Simulation summary

Task: estimate the PBE result for CoSi2 on Si, type B, 1/3 P in plane 0, doped to 3 × 10²⁰ cm⁻³.
Answer: ideal work of separation 2.44 J m⁻²